Simulation summary

Task: estimate the r2SCAN meta-GGA result for Sr2Rh (Pnma).
Answer: Im ε_inter at ħω = 3 eV 9.7 and Im ε_inter at ħω = 5 eV 3.3

Q: What does r2SCAN+rVV10 give for InPd₄Sb₁₂ (Im3̄)?
A: The Im ε_inter at ħω = 0.5 eV is 91, the Im ε_inter at ħω = 0.75 eV is 55, the Im ε_inter at ħω = 1 eV is 38, the Im ε_inter at ħω = 1.25 eV is 31, the Im ε_inter at ħω = 1.5 eV is 25 and the Im ε_inter at ħω = 2 eV is 23.

Q: What does r2SCAN meta-GGA give for Zn₂Ag₉Ba₃ (Immm)?
A: The Im ε_inter at ħω = 3 eV is 4.9 and the Im ε_inter at ħω = 5 eV is 4.0.

Q: What does r2SCAN meta-GGA give for Ga₂PtMgCa (Imm2)?
A: The Im ε_inter at ħω = 3 eV is 8.7 and the Im ε_inter at ħω = 5 eV is 5.2.